Within a tunnelling model on HSE06 (VASP, unrelaxed), Ga for Ge in plane 1 (site 1, with 1 Ti, 2 Ge and 2 Si as neighbours) at a contact of amorphous Ti0.33(Si,Ge)0.67 on Si0.5Ge0.5, sample 4 is found to have a log10 of the contact resistivity in Ω cm² of -8.76. Within a tunnelling model on r2SCAN (VASP, unrelaxed), the boron interstitial at site 3 (1 Ti and 2 Si neighbours) in an amorphous Ti0.50Si0.50 contact layer on silicon (sample 6) is found to have a log10 of the contact resistivity in Ω cm² of -8.71. the Se-doped a-Co0.50Si0.50/Si contact (sample 2, dopant on Si site 3 in plane 3, with 4 Si neighbors) was studied in a tunnelling model on r2SCAN (VASP, relaxed), where its log10 of the contact resistivity in Ω cm² equals -9.49. Sb for Si in plane 2 (site 3, with 2 Ge and 2 Si as neighbours) at a contact of amorphous Ti0.50(Si,Ge)0.50 on Si0.5Ge0.5, wide sample 6 was studied in a tunnelling model on r2SCAN (VASP, relaxed), where its log10 of the contact resistivity in Ω cm² equals -9.08. the B-doped a-Zr0.50Si0.50/Si contact (sample 3, dopant on Si site 1 in plane 1, with 4 Si neighbors) was studied in a tunnelling model on r2SCAN (VASP, relaxed), where its log10 of the contact resistivity in Ω cm² equals -8.84. Within a tunnelling model on r2SCAN (VASP, relaxed, spin orbit: False), a substitutional antimony impurity at the amorphous-Ti0.50Si0.50-on-Si contact (sample 14, atomic plane 2, Si site 4, first shell of 3 Ti and 3 Si) is found to have a log10 of the contact resistivity in Ω cm² of -9.31. P substituting for Ge in plane 3 (site 4, 3 Ge and 1 Si neighbors) at the a-Ti0.50(Si,Ge)0.50/Si0.5Ge0.5 interface, sample 4 was studied in a tunnelling model on HSE06 + SOC, where its log10 of the contact resistivity in Ω cm² equals -9.24. Within a tunnelling model on r2SCAN (VASP, relaxed), the In_Si defect coordinated to 2 Ge and 2 Si at site 1 in plane 3 of Si0.5Ge0.5/a-Ti0.50(Si,Ge)0.50 junction sample 3 is found to have a log10 of the contact resistivity in Ω cm² of -9.08. the selenium dopant replacing germanium at site 7 of plane 1, next to 3 Ti, 2 Ge and 1 Si atoms, in an amorphous Ti0.50(Si,Ge)0.50 contact to Si0.5Ge0.5 (wide sample 3) was studied in a tunnelling model on HSE06 + SOC, where its log10 of the contact resistivity in Ω cm² equals -8.90. In for Ge in the film (site 7, with 7 Ti and 1 Ge as neighbours) at a contact of amorphous Ti0.50Ge0.50 on Ge, sample 1 was studied in a tunnelling model on r2SCAN (VASP, relaxed), where its log10 of the contact resistivity in Ω cm² equals -9.11. P substituting for Si in plane 3 (site 1, 4 Si neighbors) at the a-Ti0.50Si0.50/Si interface, wide sample 1 was studied in a tunnelling model on HSE06 + SOC, where its log10 of the contact resistivity in Ω cm² equals -9.36. Within a tunnelling model on HSE06 (VASP, unrelaxed), Ga substituting for Si in plane 3 (site 1, 4 Si neighbors) at the a-Ti0.50Si0.50/Si interface, wide sample 1 is found to have a log10 of the contact resistivity in Ω cm² of -8.43. a substitutional indium impurity at the amorphous-Co0.50Si0.50-on-Si contact (sample 1, atomic plane 1, Si site 2, first shell of 3 Co and 4 Si) was studied in a tunnelling model on HSE06 (VASP, unrelaxed), where its log10 of the contact resistivity in Ω cm² equals -9.12. Within a tunnelling model on r2SCAN (VASP, relaxed, spin orbit: False), a substitutional indium impurity at the amorphous-Ti0.50Si0.50-on-Si contact (sample 25, atomic plane 1, Si site 2, first shell of 1 Ti and 3 Si) is found to have a log10 of the contact resistivity in Ω cm² of -8.78. Within a tunnelling model on r2SCAN (VASP, relaxed), a substitutional phosphorus impurity at the amorphous-Pt0.50Si0.50-on-Si contact (sample 2, atomic plane 1, Si site 1, first shell of 2 Pt and 2 Si) is found to have a log10 of the contact resistivity in Ω cm² of -8.93. the B-doped a-Ni0.50Si0.50/Si contact (sample 1, dopant on Si site 1 in plane 3, with 4 Si neighbors) was studied in a tunnelling model on HSE06 + SOC, where its log10 of the contact resistivity in Ω cm² equals -9.26. Within a tunnelling model on r2SCAN (VASP, unrelaxed), the Sn-doped a-Ti0.50Si0.50/Si contact (sample 11, dopant on Si site 2 in plane 4, with 4 Si neighbors) is found to have a log10 of the contact resistivity in Ω cm² of -9.22. a substitutional sulfur impurity at the amorphous-Ti0.50Si0.50-on-Si contact (sample 6, atomic plane 2, Si site 4, first shell of 2 Ti and 4 Si) was studied in a tunnelling model on r2SCAN (VASP, relaxed), where its log10 of the contact resistivity in Ω cm² equals -9.43. Within a tunnelling model on HSE06 + SOC, substitutional C on Si site 11 (9 Ti neighbors) in the amorphous Ti0.62Si0.38 contact film on Si (sample 4) is found to have a log10 of the contact resistivity in Ω cm² of -9.22. As for Si in plane 4 (site 3, with 4 Si as neighbours) at a contact of amorphous Ti0.50Si0.50 on Si, wide sample 1 was studied in a tunnelling model on r2SCAN (VASP, relaxed), where its log10 of the contact resistivity in Ω cm² equals -9.45. S substituting for Ge in the amorphous Ti0.62(Si,Ge)0.38 contact film on Si0.5Ge0.5 (site 8, 9 Ti neighbors, sample 3) was studied in a tunnelling model on r2SCAN (VASP, relaxed), where its log10 of the contact resistivity in Ω cm² equals -8.97. the Sn-doped a-Co0.50Si0.50/Si contact (sample 2, dopant on Si site 3 in plane 3, with 4 Si neighbors) was studied in a tunnelling model on r2SCAN (VASP, relaxed), where its log10 of the contact resistivity in Ω cm² equals -8.86. Within a tunnelling model on r2SCAN (VASP, relaxed), As for Ge in the film (site 3, with 1 Ti and 3 Si as neighbours) at a contact of amorphous Ti0.50(Si,Ge)0.50 on Si0.5Ge0.5, sample 7 is found to have a log10 of the contact resistivity in Ω cm² of -9.11. Si0.5Ge0.5 contacted by amorphous Ti0.50(Si,Ge)0.50 (wide sample 9) with the Si atom at site 1 of plane 2 (first neighbours: 3 Ge, 1 Si) replaced by B was studied in a tunnelling model on r2SCAN (VASP, relaxed), where its log10 of the contact resistivity in Ω cm² equals -9.25.